Relaxed structures from a DFT study of Ge on As's site at the B core of the 30° Shockley partial in BAs (F-43m)

They can include metastable forms and reference structures, such as a clean host or a free molecule. Learned potentials proposed many of the starting structures, and made any amorphous part.

The defect in the dipole's cell (As287B288Ge, net moment 0.3 μB), relaxed in r2SCAN:
576
Lattice="18.0959 -16.6167 0.8433 17.1672 16.6167 -0.6945 0 0 13.5337" pbc="T T T"
As 10.551 7.953 -0.267
B 12.527 8.637 -0.169
B 24.258 8.636 -0.213
B 14.578 3.106 -0.057
As 14.526 5.179 -0.114
As 20.398 5.177 -0.095
B 16.482 5.866 -0.093
B 22.337 5.874 -0.139
As 16.463 7.939 -0.106
As 22.317 7.936 -0.149
B 18.419 8.624 -0.102
As 12.542 10.723 -0.148
As 18.423 10.696 -0.079
B 14.52 11.399 -0.087
B 20.376 11.382 -0.098
As 18.509 2.413 -0.02
B 20.445 3.109 -0.048
As 14.569 13.476 -0.019
As 20.401 13.454 -0.043
B 16.545 14.167 0.005
As 16.663 -0.352 0.088
B 12.799 0.333 0.078
B 18.594 0.341 0.067
B 22.663 -2.41 0.224
As 10.905 -0.386 0.152
B 10.939 -2.471 0.256
As 24.722 -5.855 0.38
B 9.051 -5.303 0.401
As 9.052 -3.282 0.396
Ge 26.692 -3.011 0.414
As 7.089 -5.937 0.497
B 26.682 -5.128 0.473
B 5.175 -2.474 0.606
As 5.226 -0.372 0.74
B 28.702 -2.375 0.778
B 3.343 0.353 0.827
As 34.775 -0.355 0.97
B 32.857 0.353 1.018
As 3.546 2.436 1.008
B 5.551 3.113 1.083
As 28.864 -0.302 1.163
As 5.594 5.192 1.157
B 29.116 3.184 1.297
As 29.14 5.233 1.324
B 7.58 5.857 1.321
B 25.253 5.911 1.443
As 25.239 7.959 1.45
B 9.568 8.663 1.396
As 9.647 2.366 1.499
As 27.183 2.516 1.486
As 11.563 5.172 1.495
As 23.322 5.193 1.539
As 13.515 7.947 1.539
As 21.436 2.42 1.644
B 11.607 3.092 1.565
B 23.361 3.126 1.581
As 17.469 5.175 1.609
B 13.528 5.867 1.558
B 19.416 5.864 1.597
As 19.395 7.932 1.585
B 15.481 8.63 1.581
B 21.342 8.62 1.555
As 15.492 10.707 1.606
As 21.34 10.683 1.574
B 17.456 11.393 1.623
As 8.093 -0.563 1.747
B 21.534 0.348 1.727
As 15.575 2.413 1.661
B 17.519 3.104 1.659
As 17.497 13.468 1.686
B 19.455 14.162 1.676
B 17.749 -13.473 1.845
As 13.748 -0.36 1.804
As 19.602 -0.349 1.761
As 25.402 -0.305 1.753
B 9.904 0.314 1.81
B 15.678 0.342 1.771
As 15.792 -14.172 1.856
As 17.798 -11.401 1.908
B 19.76 -10.711 1.925
B 15.866 -7.944 1.947
As 15.852 -5.876 1.935
B 17.798 -5.184 1.924
As 17.753 -3.113 1.874
B 13.838 -2.433 1.887
B 19.698 -2.422 1.871
B 13.915 -10.698 1.959
As 13.92 -8.636 1.978
As 19.78 -8.635 1.951
B 21.744 -7.948 1.993
As 21.742 -5.868 1.974
B 11.945 -5.211 1.991
B 23.704 -5.17 2.034
As 11.913 -3.143 1.95
As 23.678 -3.087 1.97
B 25.617 -2.359 2.029
As 25.695 -8.658 2.139
B 10.023 -7.981 2.078
As 10.015 -5.932 2.085
B 8.068 -2.57 2.078
As 27.673 -5.855 2.196
B 6.117 -5.255 2.212
As 6.128 -3.202 2.249
B 27.17 0.564 2.172
B 29.659 -5.191 2.375
As 29.708 -3.107 2.441
B 6.346 0.317 2.41
B 31.709 -2.443 2.529
As 2.384 -0.36 2.501
B 0.466 0.35 2.549
As 31.905 -0.355 2.696
B 30.03 0.356 2.777
As 6.554 2.387 2.768
As 30.084 2.455 2.931
B 28.169 5.921 3.037
B 8.577 3.03 3.094
B 26.21 3.283 3.138
As 8.578 5.14 3.058
As 26.208 5.288 3.131
As 10.553 7.951 3.118
B 10.554 5.853 3.153
B 22.343 5.873 3.243
As 22.32 7.935 3.234
B 12.526 8.639 3.217
B 24.265 8.626 3.171
As 12.54 10.726 3.236
As 12.619 2.403 3.306
As 24.326 2.458 3.277
B 14.573 3.103 3.329
B 20.451 3.107 3.334
As 14.523 5.177 3.27
As 20.403 5.176 3.288
B 16.48 5.865 3.291
As 16.463 7.938 3.277
B 18.419 8.625 3.281
As 18.426 10.698 3.303
B 14.518 11.4 3.301
B 20.381 11.385 3.284
As 20.416 13.458 3.337
B 18.614 0.342 3.446
B 24.363 0.372 3.389
As 18.515 2.413 3.362
As 14.567 13.477 3.373
B 16.54 14.167 3.396
As 18.702 -14.175 3.526
B 20.678 -13.476 3.55
As 16.681 -0.351 3.467
As 22.48 -0.339 3.457
B 12.74 0.333 3.482
B 14.849 -13.462 3.575
As 14.882 -11.394 3.631
As 20.733 -11.402 3.618
B 16.831 -10.705 3.611
As 16.843 -8.634 3.634
B 18.797 -7.945 3.638
As 18.785 -5.873 3.625
B 14.869 -5.19 3.627
B 20.739 -5.185 3.646
As 14.827 -3.121 3.58
As 20.693 -3.112 3.591
B 10.925 -2.459 3.644
B 16.763 -2.423 3.554
B 22.636 -2.411 3.61
As 10.808 -0.393 3.557
B 22.709 -10.722 3.68
As 11.004 -8.651 3.745
As 22.734 -8.637 3.701
B 12.945 -7.951 3.681
As 12.931 -5.889 3.672
B 24.707 -7.949 3.797
As 24.716 -5.851 3.759
B 9.027 -5.239 3.79
B 26.691 -5.134 3.847
As 9.014 -3.172 3.789
As 26.697 -3.025 3.788
As 7.088 -5.934 3.881
B 5.204 -2.478 3.987
B 27.23 0.563 3.998
B 28.735 -2.394 4.129
As 5.341 -0.391 4.099
B 3.414 0.343 4.181
As 34.751 -0.355 4.379
As 28.99 -0.32 4.415
B 32.829 0.353 4.431
As 3.559 2.43 4.383
B 5.557 3.107 4.455
As 5.599 5.189 4.536
B 29.135 3.193 4.647
As 27.215 2.512 4.718
As 29.146 5.238 4.698
B 7.582 5.856 4.702
B 9.566 8.664 4.775
As 9.621 2.356 4.889
As 11.558 5.165 4.881
As 23.319 5.196 4.932
B 13.525 5.863 4.942
B 25.251 5.913 4.855
As 13.514 7.943 4.922
As 25.239 7.961 4.852
B 21.34 8.618 4.938
As 25.526 -0.283 5.008
As 15.578 2.413 5.041
As 21.431 2.42 5.036
B 11.595 3.082 4.951
B 17.521 3.105 5.04
B 23.355 3.13 4.973
As 17.47 5.175 4.991
B 19.417 5.864 4.979
As 19.394 7.931 4.968
B 15.481 8.627 4.965
As 15.494 10.704 4.988
As 21.337 10.68 4.959
B 17.459 11.391 5.005
B 15.688 0.342 5.14
B 21.514 0.347 5.136
As 17.504 13.466 5.066
B 19.463 14.162 5.054
As 15.786 -14.172 5.248
B 17.746 -13.472 5.235
As 13.765 -0.36 5.168
As 19.59 -0.349 5.164
B 9.796 0.301 5.248
As 17.796 -11.4 5.294
B 13.918 -10.695 5.339
B 19.759 -10.709 5.31
As 19.78 -8.633 5.335
B 15.867 -7.943 5.331
As 15.851 -5.875 5.32
B 17.796 -5.184 5.309
As 11.917 -3.144 5.326
As 17.749 -3.113 5.261
As 23.683 -3.08 5.341
B 13.841 -2.433 5.265
B 19.691 -2.422 5.259
As 13.922 -8.634 5.361
B 21.746 -7.945 5.377
As 10.017 -5.934 5.449
As 21.743 -5.865 5.357
B 11.947 -5.212 5.369
B 23.709 -5.166 5.417
B 25.652 -2.349 5.388
As 25.695 -8.659 5.522
B 10.023 -7.982 5.451
B 8.042 -2.563 5.546
As 27.673 -5.85 5.59
B 6.112 -5.26 5.6
As 6.115 -3.211 5.649
B 29.657 -5.187 5.764
As 29.692 -3.1 5.842
B 31.69 -2.434 5.915
As 8.034 -0.559 5.911
As 2.415 -0.361 5.862
B 6.233 0.336 5.851
B 0.498 0.351 5.915
As 31.808 -0.341 6.109
B 29.856 0.382 6.199
As 6.528 2.398 6.163
As 30.032 2.464 6.32
As 8.573 5.142 6.444
B 28.175 5.909 6.418
B 8.567 3.035 6.482
B 26.271 3.116 6.51
As 26.242 5.199 6.508
B 10.552 5.854 6.536
As 10.552 7.953 6.5
B 22.336 5.876 6.628
As 22.317 7.937 6.618
B 12.527 8.637 6.598
B 24.257 8.636 6.554
As 12.543 10.722 6.618
B 24.515 0.378 6.737
As 12.629 2.403 6.685
As 18.509 2.413 6.746
As 24.35 2.439 6.651
B 14.578 3.106 6.71
B 20.444 3.109 6.719
As 14.526 5.179 6.653
As 20.398 5.178 6.672
B 16.482 5.865 6.674
As 16.463 7.938 6.661
B 18.419 8.624 6.665
As 18.424 10.696 6.688
B 14.521 11.398 6.68
B 20.376 11.382 6.669
As 14.571 13.475 6.748
As 20.403 13.454 6.724
As 22.561 -0.339 6.818
B 12.799 0.333 6.845
B 18.592 0.341 6.834
B 16.546 14.167 6.772
As 18.713 -14.175 6.905
B 20.686 -13.478 6.928
B 16.755 -2.424 6.939
As 10.905 -0.386 6.919
As 16.663 -0.352 6.855
B 14.826 -13.471 6.963
As 14.873 -11.398 7.015
As 20.737 -11.404 6.998
B 16.826 -10.708 6.995
As 16.842 -8.636 7.018
B 18.797 -7.945 7.022
As 18.787 -5.872 7.009
B 14.865 -5.19 7.011
B 20.744 -5.182 7.03
As 14.821 -3.12 6.965
As 20.702 -3.107 6.97
B 10.939 -2.471 7.023
B 22.657 -2.409 6.991
B 22.713 -10.725 7.061
As 10.998 -8.651 7.129
As 22.735 -8.639 7.084
B 12.941 -7.954 7.065
As 12.925 -5.89 7.056
As 24.712 -5.852 7.147
B 24.708 -7.95 7.181
B 9.051 -5.302 7.168
B 26.685 -5.13 7.239
As 9.052 -3.282 7.163
As 26.688 -3.017 7.187
As 7.089 -5.937 7.264
B 5.176 -2.474 7.373
B 28.709 -2.377 7.539
As 5.226 -0.372 7.507
B 3.343 0.353 7.593
As 34.775 -0.355 7.737
B 32.857 0.353 7.786
As 3.546 2.436 7.775
B 5.551 3.113 7.85
As 28.855 -0.297 7.923
As 5.595 5.192 7.925
B 29.115 3.183 8.063
As 29.14 5.233 8.091
B 7.58 5.857 8.088
B 25.252 5.911 8.21
As 25.239 7.959 8.217
B 9.567 8.663 8.158
As 9.648 2.366 8.266
As 27.182 2.52 8.253
B 11.608 3.091 8.331
B 23.36 3.128 8.347
As 11.564 5.171 8.261
As 23.321 5.194 8.305
B 13.528 5.867 8.325
As 13.515 7.947 8.306
B 15.481 8.63 8.348
B 21.342 8.62 8.322
As 21.34 10.683 8.341
As 15.575 2.413 8.428
As 21.435 2.42 8.41
B 17.519 3.104 8.426
As 17.469 5.175 8.376
B 19.416 5.864 8.364
As 19.395 7.932 8.352
As 15.492 10.707 8.373
B 17.456 11.393 8.39
B 19.457 14.162 8.442
As 8.093 -0.563 8.514
As 19.601 -0.349 8.527
As 25.398 -0.297 8.518
B 15.677 0.342 8.538
B 21.533 0.348 8.495
As 17.499 13.468 8.452
As 15.792 -14.172 8.623
B 17.75 -13.473 8.612
As 17.752 -3.113 8.64
B 19.696 -2.422 8.638
As 13.747 -0.361 8.571
B 9.904 0.314 8.577
As 17.798 -11.401 8.675
B 13.915 -10.698 8.726
B 19.76 -10.711 8.692
As 13.92 -8.636 8.744
As 19.78 -8.635 8.718
B 15.866 -7.944 8.714
As 15.851 -5.876 8.702
As 21.74 -5.869 8.742
B 17.797 -5.184 8.691
As 11.913 -3.143 8.718
As 23.67 -3.092 8.733
B 13.838 -2.433 8.655
B 10.023 -7.981 8.845
B 21.744 -7.948 8.76
B 11.945 -5.211 8.758
B 23.703 -5.172 8.805
B 8.069 -2.57 8.845
B 25.627 -2.362 8.79
As 25.695 -8.658 8.908
As 10.015 -5.931 8.852
B 27.167 0.569 8.942
As 27.676 -5.851 8.977
B 6.117 -5.255 8.979
As 6.129 -3.202 9.016
B 29.663 -5.192 9.143
As 29.704 -3.111 9.219
B 6.346 0.317 9.177
B 31.71 -2.441 9.291
As 2.384 -0.36 9.267
B 0.466 0.351 9.316
As 31.904 -0.355 9.462
B 30.024 0.347 9.548
As 6.554 2.387 9.535
As 30.081 2.451 9.698
As 8.578 5.14 9.825
B 28.169 5.921 9.804
B 8.577 3.03 9.861
B 26.209 3.283 9.906
As 26.208 5.288 9.899
B 10.554 5.853 9.917
As 10.553 7.951 9.884
B 24.265 8.626 9.938
As 24.325 2.457 10.041
As 14.523 5.177 10.037
B 22.343 5.873 10.01
As 16.463 7.938 10.044
As 22.32 7.935 10.001
B 12.526 8.639 9.983
B 18.419 8.625 10.048
As 12.539 10.727 10.008
As 12.619 2.403 10.072
As 18.515 2.413 10.129
B 14.573 3.103 10.096
B 20.451 3.106 10.102
As 20.403 5.176 10.055
B 16.48 5.865 10.058
As 18.426 10.698 10.07
B 14.518 11.4 10.067
B 20.381 11.385 10.051
As 14.567 13.477 10.138
As 20.416 13.458 10.104
As 16.681 -0.351 10.235
As 22.478 -0.339 10.223
B 12.74 0.333 10.249
B 18.615 0.342 10.213
B 24.361 0.371 10.157
B 16.541 14.167 10.159
As 18.702 -14.175 10.293
B 14.848 -13.465 10.342
B 20.678 -13.476 10.317
As 14.827 -3.121 10.348
B 16.763 -2.423 10.321
As 10.808 -0.393 10.324
As 14.881 -11.396 10.397
As 20.733 -11.402 10.385
B 16.83 -10.706 10.377
B 22.709 -10.722 10.447
As 16.843 -8.635 10.401
B 12.945 -7.951 10.448
B 18.797 -7.946 10.405
As 12.931 -5.889 10.439
As 18.786 -5.873 10.392
B 14.869 -5.19 10.394
B 20.74 -5.185 10.415
As 20.695 -3.112 10.354
B 10.925 -2.459 10.411
B 22.64 -2.411 10.381
As 11.004 -8.651 10.512
As 22.734 -8.637 10.469
As 24.715 -5.851 10.532
B 24.707 -7.949 10.566
As 7.088 -5.934 10.648
B 9.027 -5.239 10.557
B 26.691 -5.134 10.624
As 9.014 -3.172 10.556
As 26.695 -3.026 10.57
B 5.204 -2.478 10.754
B 27.223 0.561 10.769
B 28.733 -2.396 10.905
As 5.341 -0.391 10.866
B 3.414 0.343 10.948
As 34.75 -0.355 11.145
As 3.559 2.43 11.149
As 28.984 -0.322 11.189
B 32.827 0.352 11.199
B 5.557 3.106 11.222
As 5.598 5.189 11.303
B 29.134 3.192 11.414
As 27.213 2.51 11.486
As 29.146 5.237 11.465
B 7.582 5.856 11.469
B 9.568 8.663 11.538
As 11.557 5.167 11.647
B 25.251 5.913 11.622
As 25.239 7.961 11.619
As 9.621 2.357 11.656
B 11.594 3.083 11.717
B 23.356 3.128 11.74
As 23.319 5.194 11.698
B 13.525 5.863 11.708
B 19.417 5.864 11.746
As 13.514 7.944 11.689
As 19.394 7.931 11.735
B 15.481 8.628 11.731
B 21.34 8.618 11.705
As 21.337 10.68 11.726
As 25.518 -0.289 11.768
As 15.578 2.413 11.809
As 21.432 2.42 11.803
B 17.521 3.104 11.807
As 17.47 5.175 11.758
As 15.494 10.704 11.755
B 17.458 11.391 11.772
As 17.502 13.466 11.832
B 19.462 14.161 11.82
As 13.765 -0.36 11.935
As 19.591 -0.35 11.931
B 15.688 0.342 11.907
B 21.515 0.347 11.904
As 15.785 -14.173 12.015
B 17.745 -13.473 12.002
As 17.752 -3.113 12.027
B 13.841 -2.432 12.032
B 19.695 -2.422 12.026
B 9.796 0.302 12.015
As 17.796 -11.4 12.06
B 13.918 -10.695 12.106
B 19.759 -10.709 12.077
As 13.922 -8.634 12.128
As 19.78 -8.633 12.102
B 15.867 -7.943 12.098
B 21.745 -7.945 12.145
As 15.851 -5.875 12.087
As 21.747 -5.863 12.126
B 11.947 -5.212 12.136
B 17.797 -5.184 12.076
As 11.917 -3.144 12.093
As 23.693 -3.074 12.106
B 10.023 -7.982 12.218
As 10.017 -5.934 12.216
B 23.712 -5.162 12.189
B 25.655 -2.341 12.167
As 25.695 -8.659 12.291
B 8.042 -2.563 12.313
As 27.669 -5.853 12.37
B 6.112 -5.26 12.367
As 6.114 -3.211 12.416
B 29.652 -5.183 12.533
As 29.692 -3.095 12.623
As 2.415 -0.361 12.628
B 6.232 0.336 12.618
B 31.692 -2.436 12.677
As 8.034 -0.559 12.678
B 0.497 0.351 12.681
As 31.807 -0.343 12.876
As 6.528 2.399 12.93
B 29.854 0.382 12.972
As 30.033 2.464 13.087
B 8.566 3.036 13.249
As 8.573 5.143 13.211
B 28.175 5.908 13.185
B 26.271 3.114 13.278
As 26.242 5.198 13.275
B 10.552 5.855 13.303
As 24.35 2.436 13.419
B 24.518 0.376 13.506
As 12.628 2.404 13.452
As 22.563 -0.34 13.585
As 18.712 -14.176 13.672
B 14.825 -13.47 13.729
B 20.685 -13.479 13.695
As 14.822 -3.12 13.732
As 20.707 -3.106 13.737
B 16.757 -2.424 13.705
As 14.873 -11.398 13.782
As 20.736 -11.405 13.765
B 16.826 -10.708 13.762
B 22.71 -10.727 13.828
As 16.842 -8.635 13.785
B 12.942 -7.954 13.832
B 18.797 -7.945 13.789
As 12.925 -5.89 13.823
As 18.789 -5.871 13.775
B 14.865 -5.19 13.778
B 20.745 -5.181 13.797
As 10.998 -8.652 13.895
As 22.733 -8.643 13.85
B 24.7 -7.951 13.947
